Simulation summary

## hcp Ru(10-10) under a thin melt-quenched TiN layer, layer of 43 atoms per nm², mean of 2 samples, cut with its top layer 0.78 Å above the next, 92 Å² surface cell
PBEsol + Boltzmann transport results
remark: the same calculation in r2SCAN missed its lab check; a learned potential made the layer; so thin a layer can crystallize, which makes the result depend on the cell; a lower electronic state was found but not used
non-specularity 1 − p of electron scattering (0 if specular): 0.720
surface-scattering contribution to the resistivity–thickness product per surface, thick-film limit, averaged over current directions: 4.88 μΩ cm nm
(ρ − ρ_bulk)·d per surface of a thick film, current parallel to [12̄10]: 6.36 μΩ cm nm
(ρ − ρ_bulk)·d per surface of a thick film, current parallel to [0001]: 3.40 μΩ cm nm